Computed values

r²SCAN+rVV10 gives Si2H6 adsorbed on Si(110), with one H on each top Si atom (coverage 0.80 per nm², intact) a shortest nonbonded distance from Si of the adsorbed species to H of the substrate surface of 3.05 Å, a largest Si-Si bond length change upon adsorption of 0.004 Å and a largest change in silicon-hydrogen bond length on adsorption of -0.001 Å.
r²SCAN+rVV10 predicts that polar α-In₂Se₃-type monolayer In₂S₃ covered with a monolayer of SnSe₂ ((1×1)/(1×1) heterostructure, polar layer lattice-matched by strain and polarized away from the SnSe₂ on its six-coordinate side) (remark: not checked against measurements) has an interlayer binding energy Eb of 16.12 meV/Å², an interlayer distance between facing atomic planes of 3.070 Å, an electrostatic potential difference (top vacuum minus bottom vacuum) of -1.611 V and a charge transfer in electrons from the polar layer to SnSe₂ of -1.17 ×10¹² cm⁻².